DFT results

Task: estimate the r2SCAN meta-GGA result for the GeTa2(101) surface (I4/mcm) (6.0 Å thick).
Answer: average distance from each atom to its closest neighbor 2.585 angstrom, z_max − z_min of the slab's atomic positions 4.644 angstrom and shortest interatomic distance 2.535 angstrom

Task: estimate the r2SCAN+D3(BJ) result for a sheet of 1T-Ta2CS2 (P-3m1) (2 layers).
Answer: average distance from each atom to its closest neighbor 2.328 angstrom, z_max − z_min of the atomic positions 14.16 angstrom and average interlayer distance d 8.586 angstrom

Task: estimate the r2SCAN meta-GGA result for the (110) surface of Ca3CuN2O (P4/mmm) (4.9 Å film).
Answer: average distance from each atom to its closest neighbor 2.080 angstrom, z_max − z_min of the slab's atomic positions 2.543 angstrom and shortest interatomic distance 1.799 angstrom

Task: estimate the DFT (PBEsol) result for the AsAuTe(010) surface (P-1) (10.7 Å thick).
Answer: average distance from each atom to its closest neighbor 2.569 angstrom, z_max − z_min of the slab's atomic positions 9.360 angstrom and shortest interatomic distance 2.516 angstrom